Computed values

Compound  Symmetry  System  Theory  Remark  Result
indium gallium phosphide In2Ga5P7  R3m  -  GFN1-xTB (tight binding)  -  atomic volume 23.3 Å^3/atom
Ga4P3As  I-42m  on the lattice of Ga4P3Sb  HSE06  doubtful: the k-mesh, or the interpolation on it, may be too coarse  optical reflectance for 589 nm light 30.20 %; refractive index at 589 nm 3.438; optical extinction coefficient at a wavelength of 589 nm 0.073
HfSiGe2O8  P-1  P-1 order with 50% unlike pairs  mBEEF  doubtful: it includes the strain energy of another functional's geometry  ΔE_f -2.50 eV per atom
magnesium cadmium zinc sulfide MgCdZn2S4  I-4m2  -  HSE06  -  calculated VBM–CBM gap 1.01 eV
potassium lithium gallium fluoride K2LiGaF6  Fm-3m  pressure: 10 GPa  PBEsol  doubtful  directional harmonic mean hole mass ⟨1/m_h*⟩⁻¹ 2.207 m0
barium scandium molybdenum oxide Ba2ScMoO6  Fm-3m  -  vdW-DF-cx  doubtful: it includes the strain energy of another functional's geometry  ΔE_f -3.17 eV per atom
Hf8GaN4  I4/m  -  PBEsol  -  atomic volume 15.1 Å^3/atom
magnesium mercury zinc sulfide Mg2HgZnS4  Cm  (010)-plane biaxial strain: +1.5%  r²SCAN  -  median photon energy of the optical transitions 6.514 eV; strain energy E_s 3.324 meV atom⁻¹; mean in-plane stress σ_∥ (positive = tensile) 1.592 GPa
calcium nickel selenide Ca4NiSe5  R-3m  -  MACE-MPA-0 (machine-learned potential)  -  softest optical mode frequency at q = 0 (negative if unstable) 52.48 1/cm
RuPd3Co2Si3  Amm2  -  PBEsol  -  atomic volume 12.8 Å^3/atom
niobium tungsten rhenium sulfide Nb2WReS8  Amm2  -  rVV10  -  atomic volume 19.0 Å^3/atom
TaNb2Mo2W6 intermetallic  Cm  (100)-plane biaxial strain: -1%  HSE06  -  average DOS within approximately ±0.4 eV of the Fermi level 0.354 states/eV per atom; strain energy E_s 5.327 meV atom⁻¹; mean in-plane stress σ_∥ (positive = tensile) -5.292 GPa
Y3GaSe2  Immm  -  PBEsol  doubtful: it relaxed to a cell whose proportions differ from the given one's by over 8%  average DOS within approximately ±0.4 eV of the Fermi level 0.274 states/eV per atom
indium boride InB2  P6/mmm  -  PBEsol  -  average DOS within approximately ±0.2 eV of the Fermi level 0.272 states/eV per atom; average v_F 12.80 10⁵ m/s
cesium neptunium chloride Cs2NpCl6  Fm-3m  -  PBEsol  -  maximum local spin moment 2.881 Bohr magnetons; shear modulus (VRH average) 4.80 GPa; Hill-averaged Young's modulus 12.45 GPa; c11 14.59 GPa; c12 8.09 GPa; c44 6.23 GPa
palladium germanide Pd2Ge  P4/nmm  (001)-plane biaxial strain: +1.2%  SG4  -  average DOS within approximately ±0.2 eV of the Fermi level 0.191 states/eV per atom; strain energy E_s 3.307 meV atom⁻¹; mean in-plane stress σ_∥ (positive = tensile) 2.927 GPa